Computed values

1. NbPt$_{7}$B (#124), (102) face: r2SCAN+rVV10 (remark: perhaps lowered by a distortion) E$_{surf}$ 1.7 J/m^2
2. RbLaO$_{2}$ (#166), (10$\bar{1}$4) face: r2SCAN meta-GGA E$_{surf}$ 0.5 J/m^2
3. YRhO$_{3}$ (#62), (110) face: r2SCAN meta-GGA (remark: may be polar) E$_{surf}$ 2.0 J/m^2
4. ordered Zr$_{0.5}$Ti$_{0.5}$O$_{2}$ (#13), (22$\bar{1}$) face: r2SCAN+rVV10 E$_{surf}$ 1.1 J/m^2
5. Ti4Ir2O (Fd-3m), (111) surface, another cut: r2SCAN meta-GGA E$_{surf}$ 2.3 J/m^2
6. AgRh$_{2}$F$_{7}$ (#74), (130) face: r2SCAN meta-GGA (remark: may be polar) E$_{surf}$ 0.6 J/m^2
7. magnesium monoxide (#194), (21$\bar{3}$0) face: r2SCAN meta-GGA E$_{surf}$ 1.9 J/m^2; vs expt.: MgO (Fm-3m): surface energy = 1.2 J/m² (single crystal, solid-vapour)
8. hexagonal tungsten monocarbide, (10$\bar{1}$0) face: r2SCAN meta-GGA E$_{surf}$ 4.0 J/m^2; vs expt.: WC (P-6m2): mean surface energy = 2.8 J/m²
9. LiGdH2O (Pnma), (101) surface: r2SCAN meta-GGA E$_{surf}$ 0.9 J/m^2
10. Y15Ga3TeS11 (P1), (122) surface: r2SCAN meta-GGA E$_{surf}$ 0.8 J/m^2
11. Zn19S18 (P3m1), (01-11) surface: r2SCAN meta-GGA (remark: may be polar) E$_{surf}$ 0.9 J/m^2
12. BeGa$_{2}$SiN$_{4}$ (#82), (112) face: DFT (PBEsol) (remark: may be polar) E$_{surf}$ 2.6 J/m^2
13. Tl$_{11}$CuPa$_{4}$F$_{32}$ (#6), (011) face: r2SCAN meta-GGA (remark: may be polar) E$_{surf}$ 0.2 J/m^2
14. Nb$_{4}$SiS$_{4}$ (#140), (110) face: r2SCAN meta-GGA E$_{surf}$ 0.0 J/m^2
15. PdAl$_{2}$ (#225), (311) face: r2SCAN meta-GGA E$_{surf}$ 1.3 J/m^2
16. Cu$_{2}$Au$_{5}$ (#15), (010) face: r2SCAN meta-GGA (remark: perhaps lowered by a distortion) E$_{surf}$ 0.9 J/m^2